DFT results

r2SCAN-L predicts that Hf3ZrIr4Ni4 (Cm) has a DOS near E_F (about ±0.4 eV) of 0.723 states/eV per atom.
OFR2 predicts that a Ta atom occupying a Nb lattice site in TiNb2V2B6 (Cmmm, no. 65) (1/8 substitution) has a DOS near E_F (about ±0.4 eV) of 0.261 states/eV per atom.
r²SCAN gives VCuZn6 (P4/mmm) a DOS near E_F (about ±0.4 eV) of 0.395 states/eV per atom.
GGA-PBEsol predicts that a neutral Ag interstitial in AuAg12Sn6 (R-3, no. 148) (calculated in a cell of 38 atoms) has a DOS near E_F (about ±0.4 eV) of 0.300 states/eV per atom.
r2SCAN+rVV10 predicts that FeW15B8 (Imm2, no. 44) has a DOS near E_F (about ±0.4 eV) of 0.477 states/eV per atom, a spin polarization near E_F of -5.79 % and a largest on-site spin moment of 2.461 μ_B.
HSE gives Co substituting for Rh in TiRh2Al8 (Immm) (1 in 6) a DOS near E_F (about ±0.4 eV) of 0.263 states/eV per atom.
mBEEF predicts that the neutral Ru vacancy in RuPtGa2 (P4/mmm, no. 123) (calculated in a cell of 32 atoms) has a DOS near E_F (about ±0.4 eV) of 0.258 states/eV per atom.
HSE predicts that BaIn3Bi2 (C2/m, no. 12) has a DOS near E_F (about ±0.4 eV) of 0.330 states/eV per atom.
HSE predicts that a neutral Al-on-Ba antisite defect (14-fold site) in Ba4SrGaAl5 (P-6m2, no. 187) (calculated in a cell of 44 atoms) has a DOS near E_F (about ±0.4 eV) of 0.502 states/eV per atom.
GGA-PBEsol gives CdO (cadmium oxide) (Fm-3m, no. 225) a DOS near E_F (about ±0.4 eV) of 0.307 states/eV per atom.
GGA-PBEsol gives La5CuBi3 (P63/mcm, no. 193) a DOS near E_F (about ±0.4 eV) of 1.055 states/eV per atom.
HISS gives a neutral H interstitial defect in CoNiAs (P-62m, no. 189) (calculated in a cell of 27 atoms) a DOS near E_F (about ±0.4 eV) of 0.262 states/eV per atom.
r2SCAN+rVV10 gives an I atom occupying a Te lattice site (next to 1 Nb and 2 W) in NbW2MoTe8 (Pmm2, no. 25) (1/16 substitution) (remark: doubtful: the average over energy may be far from the value at the Fermi level itself, and can even change the other way) a DOS near E_F (about ±0.4 eV) of 0.233 states/eV per atom.
GGA-PBEsol gives PtCu2Al (P4/mmm) a DOS near E_F (about ±0.4 eV) of 0.364 states/eV per atom.
HSE gives the neutral Mg vacancy (site 3 of 5) in Mg14InSn (P4/mmm, no. 123) (calculated in a cell of 32 atoms) a DOS near E_F (about ±0.4 eV) of 0.355 states/eV per atom.
r2SCAN+SOC gives Lu substituting for U in USi3 (Pm-3m) (1 in 8) a DOS near E_F (about ±0.4 eV) of 0.721 states/eV per atom.